DFT results

We ran optB88-vdW//rev-vdW-DF2 on the bond-breaking step Rh(CH2CHCH2)(CO)2* → Rh(CH2CHCH)(CO)2* + H* on hydrogen-precovered rhodium (211), 11.2 H nm⁻² (1.07 nm² cell) (remark: the same calculation in rev-vdW-DF2 missed its lab check on clean surfaces' barriers; the layer rearranges into a higher form than its reference, and a lower one may exist) and found that its forward barrier E_a,fwd, referenced to the adsorbed reactant is 0.64 eV and its E_TS − E(gas-phase reactant) is -2.48 eV.

We ran r²SCAN+rVV10//rev-vdW-DF2 on the reaction Ru(dmpd)2* → Ru(CH3C(CH)CHC(CH2)CH3)(dmpd)* + H* on Ru(10-15) precovered with 11.8 H per nm² (1.69 nm² cell, dmpd: 2,4-dimethylpentadienyl) (remark: the same calculation in rev-vdW-DF2 missed its lab check on clean surfaces' barriers; an adsorbed state may be short-lived) and found that its forward barrier E_a,fwd, referenced to the adsorbed reactant is 0.02 eV.

We ran r²SCAN+rVV10//rev-vdW-DF2 on the reaction MoCp(CO)2(NO)* → Mo(cyclo[CCHCHCHCH])(CO)2(NO)* + H* on Mo(321) precovered with 6.6 CO per nm² (1.67 nm² cell) (remark: the same calculation in rev-vdW-DF2 missed its lab check on clean surfaces' barriers) and found that its forward barrier E_a,fwd, referenced to the adsorbed reactant is 1.90 eV, its E_TS − E(gas-phase reactant) is -3.61 eV and its change in apparent activation energy relative to the clean surface, both measured from the gas phase is 2.14 eV.